| Formula | Space group | Case | Method | Result |
|---|---|---|---|---|
| CuO<sub>2</sub> | No. 63 | at 20 gigapascals | rev-vdW-DF2 | density of states within about 0.2 eV of the Fermi level 0.771 states/eV per atom |
| ordered Rb<sub>0.5</sub>K<sub>0.5</sub>Cl | No. 123 | uniaxial strain ε = +1% along [100] | GGA-PBE | lowest optical phonon at the zone centre (negative if imaginary) 49.07 cm⁻¹; mean electronic relative permittivity 2.274; long-wavelength refractive index (mean over directions) 1.508 |